DFT results

compound & space group & theory & remark & E$_{mix}$ (ref. Sn$_{5}$Ge$_{11}$ and Si$_{5}$Ge$_{11}$, both Pm) [meV atom⁻¹] \\
\hline
ordered Sn$_{0.125}$Si$_{0.1875}$Ge$_{0.6875}$ & Pm, no. 6 & DFT-r2SCAN & - & 21.80 \\
ordered Sn$_{0.0625}$Si$_{0.25}$Ge$_{0.6875}$ & Pm, no. 6 & DFT-HSE06 & doubtful: it includes the strain energy of another functional's geometry & 16.49 \\